InBaLiCl6 (11-20) (P312), t_film = 6.6 Å | hybrid DFT (HSE06) | ionisation energy: 8.28 eV
AuCuCs2Cl6 (100) (I4/mmm), t_film = 3.6 Å | DFT (r2SCAN) | ionisation energy: 5.45 eV